Au2HgGeTe4 in I-42m (+1% [100] uniaxial strain) was studied in PET-MAD-S 1.6 (machine-learned potential), where its cell volume per atom equals 32 A^3/atom. Within GGA-PBEsol, KNaMg2Bi2 in P4mm (remark: without LO-TO splitting) is found to have a highest Γ-point phonon frequency of 254 cm⁻¹.